- α-cristobalite SiO2(101) surface with 2.4 OSi(CH3)3 and 2.4 OH groups per nm², reacted SiF4 (split into CH3F3Si (with CH3 from the slab, with no bond to the surface) and F (on Si)), θ = 0.61 nm⁻²: r²SCAN on r²SCAN+rVV10 geometries (remark: one of several forms of this termination; other products may be lower) change in vacuum level on adsorption (after minus before) 0.17 eV